Calculated properties

crystal & symmetry & system & method & remark & result \\
\hline
pyrite-type zinc diselenide & - & (1 1 0) surface, Se-terminated, with Zn$_2$Se$_2$ beneath & DFT (r2SCAN) & - & tensile surface stress averaged over directions 1.1 N/m \\
Al4CO4 & Cmc21 & Si on Al's site, site 8b at 0.23 0.34 0.79, in the growth that favours it most & r2SCAN with HSE06 band edges & - & formation energy with Fermi level at valence band top (charge +1) -1.61 eV; formation energy with Fermi level at valence band top (charge -1) 7.92 eV \\
monoclinic hafnium(IV) oxide & - & $\mathrm{Ca_{Hf}}$-$\mathrm{Si_{Hf}}$ pair & DFT (r2SCAN) & - & binding energy (positive if they attract) (Ca_Hf(-2) + Si_Hf(0) → Ca_Hf–Si_Hf(-2)) 0.69 eV \\
Fe$_3$CoB$_4$ & Pm & (1 0 0) surface, terminated by a half layer of CoB, with FeB beneath & DFT (r2SCAN) & - & mean surface energy 2.66 J/m²; mean tensile surface stress averaged over directions 3.0 N/m \\
BiBO3 & P21/c & Sn on Bi's site & r2SCAN with HSE06 band edges & - & zero phonon line (electron capture at charge 0) 2.54 eV; relaxation energy (electron capture at charge 0) 1.27 eV; mean phonon energy (electron capture at charge 0) 61 meV; lower bound on the Huang Rhys factor (electron capture at charge 0) 20.9; classical barrier to nonradiative capture (electron capture at charge 0) 0.32 eV; emission peak if radiative (electron capture at charge 0) 1.28 eV \\
AlN$_{0.967}$Sb$_{0.033}$ & P6$_3$mc & disordered solid solution & DFT (r2SCAN) & - & mean nearest neighbour distances (Al–N) 1.91 Å; mean nearest neighbour distances (Al–Sb) 2.39 Å \\
GdBe$_{13}$ & Fm$\bar{3}$c & (1 1 0) surface, terminated by a half layer of GdBe, with Be beneath & DFT (r2SCAN) & - & outer atoms move out from slab middle (Be) 0.01 Å; outer atoms move out from slab middle (Gd) -0.07 Å \\
Rb2ThF6 & P-62m, no. 189 & Pr dopant on a Th site (Pr(Th)) & hybrid DFT (HSE06) & further charges may be stable; 4f levels left out & transition level above valence band (0/-1) 1.43 eV; transition level below conduction band (0/-1) 7.29 eV \\